{"formula": "(010) MnFeSi2 surface", "sg": "P2_1", "xc": "PET-MAD, on structures that it relaxed and DFT didn't", "remark": "on the MnSi side of (010), nearest to Fe and Mn", "NH3 dissociation final-state energy E_FS (adjacent fragments, ML potential energies and geometries) [eV]": -0.75}
{"formula": "(210) HfCrSi surface", "sg": "Pnma", "xc": "PET-MAD, on structures that it relaxed and DFT didn't", "remark": "on (210), next to Cr and Hf", "NH3 dissociation final-state energy E_FS (adjacent fragments, ML potential energies and geometries) [eV]": -1.88}